Crystal; Symmetry; Method; r2SCAN gap without SOC [eV]
K3Be2PaO6; P-3m1; r2SCAN meta-GGA; 3.46